Calculated properties

Task: estimate the r2SCAN+rVV10 result for C8H8CoN4O2S2 (P2_1/c).
Answer: d_interlayer (bulk) 7.08 angstrom and closest interlayer contact distance 2.44 angstrom

Q: What does r2SCAN+U+rVV10 give for MnMo2O8 (P-1)?
A: The d_interlayer (bulk) is 6.03 angstrom and the closest interlayer contact distance is 2.82 angstrom.